Substitutional Ag on the Cu site (site 2 of 3) in TiCuAl in Amm2, orthorhombic (sublattice concentration 1/12) was studied in PBEsol, where its substitutional energy equals 0.59 eV.

A (10-10) slab of Y3Rh2Au3 (around 12 Å in thickness, indices relative to the ordered structure's axes) was studied in BEEF-vdW, where its DOS near EF (about ±0.2 eV) equals 0.450 states/eV per atom.

A neutral N-on-As antisite in In3GaN2As2 in Amm2, orthorhombic (32-atom host supercell, chemical potentials taken from the elemental phases) was studied in r2SCAN, where its formation enthalpy equals 0.39 eV.

Within r2SCAN, NaSr2LaS4 in P2/m, monoclinic is found to have a unit cell dimension a of 7.230 Å, a lattice constant b of 4.249 Å and a unit-cell parameter c of 7.273 Å.

Within r2SCAN, Y2Fe3Si in P6_3/mmc, hexagonal is found to have a magnetic moment of 0.99 μB per atom.

the Sc3Rh4Cu(10-10) surface in R-3m, rhombohedral (5.1 Å thin film) was studied in r2SCAN, where its surface energy σ equals 1.98 J/m².

Substitutional Zn on the Ni site in BiNiF6 in R-3, rhombohedral (sublattice concentration 1/4) was studied in r2SCAN (remark: doubtful: the cells may differ in a second way, such as a distortion that only some of them made, so their differences needn't come from the stated change), where its net spin magnetisation per cell equals 2.025 μB and its maximum atom-resolved spin moment equals 0.888 μB.

the CaZnGe(10-10) surface in P-62m, hexagonal (11.9 Å thin film) was studied in PBEsol, where its DOS near EF (about ±0.2 eV) equals 0.299 states/eV per atom.

Within r²SCAN+rVV10, Co substituting for Nb (4-fold site) in gamma-Nb4N3 in I4/mmm (12.5% Co) is found to have a DOS near EF (about ±0.4 eV) of 0.423 states/eV per atom, a spin polarization near the Fermi level of -3.56 %, a net spin magnetisation per cell of 1.743 μB and a maximum atom-resolved spin moment of 1.706 μB.

the IrNi3B2(001) surface in C2/m, monoclinic (12.0 Å thin film) was studied in PBEsol, where its surface energy σ equals 2.43 J/m².

Within PBEsol, the (100) surface of Ir8Cu in I4/mmm (12.1 Å film) is found to have a calculated band-gap energy of 0.00 eV.

Within HSE06, the neutral Pt vacancy in CaPt4Ag in F-43m, cubic (calculated in a cell of 24 atoms) is found to have a DOS near EF (about ±0.4 eV) of 0.432 states/eV per atom.

Within r2SCAN, the (010) surface of Fe3Pt2Ni in C2/m (7.9 Å film) is found to have a DOS near EF (about ±0.2 eV) of 0.601 states/eV per atom, a spin polarization near the Fermi level of -48.71 % and a maximum atom-resolved spin moment of 3.264 μB.

Within HSE06, the (111) surface of Sc2Rh6B in Fm-3m (18.3 Å film) is found to have a DOS near EF (about ±0.2 eV) of 0.547 states/eV per atom.

Substitutional Fe on the Cu site in Sc2Rh5CuB2 in P4/mbm, tetragonal (sublattice concentration 1/4) was studied in vdW-DF2, where its DOS near EF (about ±0.4 eV) equals 0.482 states/eV per atom, its spin polarization near the Fermi level equals -2.00 %, its net spin magnetisation per cell equals 4.065 μB and its maximum atom-resolved spin moment equals 3.031 μB.

Ta2NbWIr in Fmm2, orthorhombic was studied in HSEsol+SOC (remark: doubtful: it includes the strain energy of another functional's geometry), where its energy of mixing ΔE_mix (reference states: Ta2W2Ir and Ta2Nb2Ir, both in space group I4/mmm) equals -31.02 meV/atom.

Within r2SCAN, BaPt3 in R-3m, rhombohedral is found to have a DOS near EF (about ±0.4 eV) of 0.447 states/eV per atom.

Within PBEsol, BaRu2Ge2 in Fddd, orthorhombic is found to have a mean atomic volume of 21.0 A^3/atom.

Within HSE06, the (100) surface of Mg3IrCu in Cmcm (4.4 Å film) (remark: doubtful) is found to have a DOS near EF (about ±0.2 eV) of 0.511 states/eV per atom.

The (010) surface of MgCd2ZnO4 in C2/m (6.3 Å film) was studied in MACE-MPA-0 (machine-learned potential), where its surface energy σ equals 1.16 J/m².

Within HSE06, the Co2AlSi(110) surface in P4/mmm, tetragonal (11.4 Å thin film) is found to have a calculated band-gap energy of 0.00 eV.

Within MACE-MPA-0 (machine-learned potential), Mg8Ga in I4/mmm, tetragonal is found to have a VRH shear modulus G of 15.10 GPa, a Young's modulus (Voigt–Reuss–Hill average) of 39.82 GPa, an elastic constant C11 of 59.74 GPa, an elastic constant C12 of 20.10 GPa, an elastic constant C13 of 30.31 GPa and an elastic constant C33 of 48.74 GPa.

Within PET-OMat-S (machine-learned potential), BaSrTl2I6 in R3, rhombohedral is found to have a bulk modulus K of 13 GPa.

La2Au4Ga3Sb in P-4m2, tetragonal was studied in BLYP, where its DOS near EF (about ±0.4 eV) equals 0.504 states/eV per atom.